Calculated properties

Formula; Space group; Functional; Remark; Effective mass of electrons [m₀]
HgMg3Se3Te; P3m1, no. 156; r2SCAN+rVV10; -; 0.14
Cs2Ti2O5; C2/m, no. 12; HSE06; doubtful; 3.06
NaScCuAgCl6; R3, no. 146; HSEsol+SOC; -; 2.51
BaSr3Cl4F4; I4mm, no. 107; r²SCAN; -; 0.53
CuZnHgBTe4; I-4, no. 82; HSE06; -; 0.12
InGa3Sb4Se4; Cm, no. 8; LDA; -; 0.26
NaLi2Ce3S6; C2/m, no. 12; HSE06; doubtful; 0.54
Sr9P5N; Cm, no. 8; r²SCAN; -; 0.30
Cs3Rb2AuSb2; R-3m; r²SCAN; -; 0.22
Sc2S2Te; Immm, no. 71; PBEsol; -; 0.51
In4AlGaN6; Pm; HISS; -; 0.18
ordered BeSe0.5S0.5; Cmmm, no. 65; WC; -; 0.46